When lanthanum ditelluride [P4/nmm, no. 129] is calculated with r²SCAN+rVV10, the net magnetization is 0.00 μ_B/atom.